| Compound | Space group | Case | experiment | Theory | Result |
|---|---|---|---|---|---|
| Ge₃O₃N₂ | Pbam, #55 | - | - | r2SCAN meta-GGA | volume 11 Å³/atom |
| CdBeGeO₄ | Pnma, #62 | - | - | HSE06 hybrid DFT | formation energy -1.9 eV/atom |
| titanium dioxide-II | Pbcn, #60 | (010)-oriented surface | TiO2 (rutile, P42/mnm): mean surface energy 2.2 J/m² (calorimetry) | r2SCAN meta-GGA | surface energy 1.1 J/m2 |
| HfZrAl₆ | I4mm, #107 | (112)-oriented surface | - | GGA-PBEsol | surface energy 1.8 J/m2 |
| AuInO₂ | R3̄m, #166 | - | - | HSE06 hybrid DFT | calculated band gap 1.0 eV |
| Tl₆Ti₂O₆S | C2/m, #12 | - | - | r2SCAN+rVV10 | volume 22 Å³/atom |
| NaZnAs | P4/nmm, #129 | donors: 5, acceptors: 5, bias: 0.3 | - | HSE06 with spin-orbit coupling, on the junction's k-mesh | calculated band gap of the junction's crystal, with spin-orbit coupling 1.06 eV |
| Ni₂AsSe | P6̄m2, #187 | - | - | r2SCAN meta-GGA | shear modulus 44 GPa; Young's modulus 118 GPa |
| In₂Ga₂SnTe₄ | C2, #5 | temperature: 600, bands: hse06, carriers: electrons, doping: 19 | - | strained cells' levels (r2SCAN, without spin-orbit coupling) | electrons' deformation potential 4.5 eV |
| K₂Na₂BeP₂ | R3̄m, #166 | - | - | HSE06 hybrid DFT | calculated least direct gap 1.61 eV |
| cuprous ferrite (CuFeO₂) | I4̄m2, #119 | - | CuFeO2 (R-3m): formation enthalpy -127.3 kcal/mol (single crystal, 298 K) | r2SCAN+U | formation energy -1.2 eV/atom |
| Mg₂Hg₂Te₃I₂ | P3̄m1, #164 | - | - | r2SCAN+rVV10 | shear modulus 6 GPa; Young's modulus 17 GPa |